Computed values

NiAl (space group Pm-3m), Zr on Al's site at the antiphase boundary on (110), with a shift of 1/2[1-11], after sliding sideways from the ideal structure / DFT-r2SCAN / Bader charge of Zr at the site nearest the fault plane 1.39 e / dNN(Zr), site closest to fault plane 2.516 Å / Bader charge of Zr far from the fault 1.47 e / distance between Zr and its closest neighboring atom, far from the fault 2.556 Å / ΔV_rel at a site remote from the fault plane 10.6 Å3
Ru(0001) with adsorbed CHCCHCCHCHO / RPBE//rev-vdW-DF2 (remark: the same calculation in rev-vdW-DF2 missed its lab check on binding energies) / ΔG of adsorption at 200 °C and a pressure of 10 Pa, harmonic adsorbate model -2.59 eV / ΔG of adsorption at 300 °C and a pressure of 10 Pa, harmonic adsorbate model -2.24 eV / ΔG of adsorption at 400 °C and a pressure of 10 Pa, harmonic adsorbate model -1.89 eV
CCN(ads) → C2(ads) + N(ads) on NiSi(111) with mixed Ni/Si termination / r2SCAN+rVV10//rev-vdW-DF2 (remark: not checked against measurements) / reaction energy E_rxn, non-interacting separate adsorbates 0.32 eV
α-Si₃N₄, Cr-on-Si substitution, Wyckoff position 6c, 4-fold coordinated by N, mean distance 1.74 Å, elemental reservoirs / rev-vdW-DF2 with HSE06 band edges (remark: not checked against measurements) / defect formation energy with EF halfway between the VBM and CBM 2.71 eV / ground-state defect charge for EF − EV = Eg/2 0.00 e